Simulation summary

DFT-r2SCAN gives YbNi4As2 (space group P42/mnm) a plasma frequency of 3.00 eV, a rms Fermi velocity of 2.31 ×10⁵ m/s, a resistivity times mean free path of 14.1 ×10⁻¹⁶ Ω m², a lowest plasma frequency of 2.80 eV, a highest plasma frequency of 3.35 eV and a resistivity times mean free path along best axis of 12.1 ×10⁻¹⁶ Ω m².
DFT-r2SCAN predicts that monoclinic Cu2 Ga1 S2 Se1 (space group Cc, monoclinic) (remark: metallic, and in good metals electrons carry most of the heat) has a bulk over shear modulus of 2.80, a longitudinal sound speed of 4.92 km/s, a transverse sound speed of 2.42 km/s, a mean sound speed of 2.72 km/s, a Debye temperature of 302 K and a minimum lattice thermal conductivity of 0.76 W/(m K).
DFT-r2SCAN gives monoclinic Ca1 Mg9 Pd3 (space group C2/m, monoclinic) a plasma frequency of 4.87 eV, a rms Fermi velocity of 6.76 ×10⁵ m/s, a resistivity times mean free path of 15.2 ×10⁻¹⁶ Ω m², a lowest plasma frequency of 4.16 eV, a highest plasma frequency of 5.52 eV and a resistivity times mean free path along best axis of 12.6 ×10⁻¹⁶ Ω m².
DFT-r2SCAN gives rhombohedral As2 K2 Rb2 Zn1 (space group R-3m, rhombohedral) a r2SCAN gap without the coupling of 1.12 eV.
DFT-r2SCAN gives TiNiZn (space group P-62m) a mean Bader basin volume (Ti) of 10.3 Å³, a mean Bader basin volume (Ni) of 15.5 Å³ and a mean Bader basin volume (Zn) of 14.3 Å³.
r²SCAN+rVV10 predicts that monoclinic Pb5 Ra1 S6 (space group C2/m, monoclinic) has an energy above hull of 13 meV/atom, a cohesive energy of 3.90 eV/atom, a density of 7.24 g/cm³ and a formation energy with spin-orbit coupling of -0.827 eV/atom.
DFT-r2SCAN predicts that PdPt9Ga2 (space group P4/mmm) has a states at the Fermi level per eV per atom of its element (Pd 4d) of 0.85, a states at the Fermi level per eV per atom of its element (Pt 5d) of 0.98, a states at the Fermi level per eV per atom of its element (Ga 4s) of 0.088 and a states at the Fermi level per eV per atom of its element (Ga 4p) of 0.11.
DFT-r2SCAN predicts that Sc2ZrNi4Si4 (space group Immm) has a mean Bader charge (Sc) of 1.57 e, a mean Bader charge (Zr) of 1.56 e, a mean Bader charge (Ni) of -0.58 e and a mean Bader charge (Si) of -0.59 e.
r²SCAN+rVV10 shifted to the HSE06 gap gives cubic Cl6 Fr2 K1 Tl1 (space group Fm-3m, cubic) a refractive index at long wavelengths of 1.73, an electronic permittivity of 2.99, a refractive index at 589 nm of 1.76, a Abbe number of 28, an onset of direct absorption at 1 per μm of 4.02 eV and a calculated onset above band gap of 0.29 eV.
r²SCAN+U shifted to the HSE06 gap predicts that triclinic Br8 Ce3 Na2 (space group P1, triclinic) has a refractive index at 589 nm (nearly perpendicular to the bc plane) of 1.70, a refractive index at 589 nm (nearly perpendicular to the ab plane) of 1.92 and a refractive index at 589 nm (at 9° from b) of 2.13.
DFT-r2SCAN predicts that orthorhombic Fe5 Pd6 Pt1 (space group Immm, orthorhombic) has a shear modulus of 68.7 GPa, a Young's modulus of 183 GPa, a Poisson ratio of 0.33, a density of 11 g/cm³, a hydrostatic bulk modulus of 185 GPa and a universal anisotropy index of 1.0.
r²SCAN+rVV10 gives orthorhombic Cd1 Cl2 I1 K1 (space group Cmcm, orthorhombic) a nearest neighbours (Cd–Cl) of 2.44 Å, a nearest neighbours (K–Cl) of 3.12 Å and a nearest neighbours (Cd–I) of 3.16 Å.
DFT-r2SCAN gives orthorhombic NaLaTi2O6 (sodium lanthanum titanate) (space group Pmn21, orthorhombic) an electron density of states mass of 1.9 m_e, an effective density of conduction states at 300 K of 6.8e+19 per cm³, a distance to the next conduction band of 0.01 eV, a hole mass of 3.6 m_e, a hole density of states mass of 7.7 m_e and an effective density of valence states at 300 K of 5.4e+20 per cm³.
DFT-r2SCAN gives orthorhombic Pd1 Pt2 Sc2 Zn1 (space group Ibam, orthorhombic) a formation energy of -1.0 eV/atom.
DFT-HSE06 predicts that triclinic Cu1 H3 Na1 (space group P-1, triclinic) has a calculated least direct gap of 2.78 eV and a calculated band gap with spin-orbit coupling of 2.49 eV.
r²SCAN+rVV10 predicts that rhombohedral Ag1 Br5 Na4 (space group R-3m, rhombohedral) has a field gradient Vzz (Ag) of 0.76 ×10²¹ V/m² and a field gradient's asymmetry (Ag) of 0.00.
r²SCAN+rVV10 predicts that Li2TlAg3Br6 (space group C2/m) has a distance to the next valence band of 0.54 eV.
DFT-r2SCAN gives cubic Ag1 B4 Pd12 (space group Im-3, cubic) a volume of 14 Å³/atom.
DFT-HSE06 predicts that trigonal Ca1 O6 Pt2 (space group P-31m, trigonal) has a calculated band gap of 0.0 eV.
DFT-r2SCAN predicts that Y2ScIr2 (space group C2/m) has a states at the Fermi level of 0.49 per eV per atom.
r²SCAN+rVV10 predicts that monoclinic Ce1 Cs3 Te6 U2 (space group C2/m, monoclinic) has a magnetisation of 0.16 T.
r²SCAN+rVV10 gives C10H7N3O5Zn (space group Cc) a mean Bader basin volume (Zn) of 10.0 Å³, a mean Bader basin volume (C) of 8.6 Å³, a mean Bader basin volume (O) of 16.5 Å³, a mean Bader basin volume (N) of 12.2 Å³ and a mean Bader basin volume (H) of 4.1 Å³.
r²SCAN+rVV10 shifted to the HSE06 gap predicts that monoclinic As1 Bi1 Na2 Se4 (space group P2/m, monoclinic) has a refractive index at long wavelengths of 3.40, an electronic permittivity of 11.6, a refractive index at 589 nm of 4.41, a birefringence at long wavelengths of 0.436, a birefringence at 589 nm of 1.347 and an onset of direct absorption at 1 per μm of 1.80 eV.
DFT-r2SCAN predicts that monoclinic F6 Rb5 (space group C2/m, monoclinic) has a Curie temperature of 16 K, a mean field temperature of 64 K, a Curie Weiss temperature of 62 K and a magnon bandwidth of 384 meV.